Task: estimate the HSE06-D3(BJ)//r2SCAN+rVV10 result for the reaction C3H9Si* + HNMe2 → C5H15NSi + H* (HNMe2 = dimethylamine) at a full inhibitor layer of (dimethylamino)trimethylsilane (bound by SiMe3(NMe2) + H* → SiC3H9* + C2H7N; 0.7 per nm²) on methylated a-SiO2 slab modeling SiOCH, bearing 2.8 Si-CH3 groups and 1.4 OH groups per nm² (supercell area of 1.45 nm²) (remark: r2SCAN+rVV10 missed its lab check on layers' densities and losses; one patch of a glass that a learned potential made; the slab may have a lower form).
Answer: energy change of reaction from isolated reactants to adsorbed products 0.29 eV, net reaction energy with reactants and products at infinite separation 1.11 eV and energy required to desorb the gaseous product 0.82 eV

Q: What does r2SCAN+rVV10 give for the reaction Hf(NMe2)4 → Hf(NMe2)3* + NMe2* (Hf(NMe2)4 = tetrakis(dimethylamido)hafnium) at a full inhibitor layer of (dimethylamino)trimethylsilane (bound by SiMe3(NMe2) + H* → SiC3H9* + C2H7N; 2.8 per nm²), less one molecule per cell, on hydroxylated wurtzite ZnO(0001), with 5.6 bridging OH per nm² (1.44 nm² cell) (remark: not checked against measurements; a surface atom is drawn up, over an unknown barrier; other bonds change too; the polar slab has an unscreened field)?
A: The energy change of reaction from isolated reactants to adsorbed products is -2.03 eV.

Task: estimate the optB88-vdW//r2SCAN+rVV10 result for the reaction O-H* + HfCp(NMe2)3 → O-Hf(NMe2)3* + CpH (HfCp(NMe2)3 = (cyclopentadienyl)tris(dimethylamido)hafnium) on HfO2(-111) (monoclinic, hydroxylated, terminal OH 2.3/nm², bridging OH 2.3/nm²) (supercell area of 1.31 nm²) (remark: not checked against measurements; the gaseous product is hardly bound there).
Answer: energy change of reaction from isolated reactants to adsorbed products -1.55 eV

Q: What does rev-vdW-DF2//r2SCAN+rVV10 give for the reaction BuSH → SBu* + H* (by S-H scission, on the surface's metal atoms; BuSH = butanethiol) on bare TaN(100) (cubic, distorted) (supercell area of 1.54 nm²) (remark: not checked against measurements; a structure isn't fully relaxed; its electronic state is in doubt; the ideal slab's distortion is peculiar to this cell)?
A: The energy change from isolated reactants to adsorbed products, surface annealed is -2.44 eV.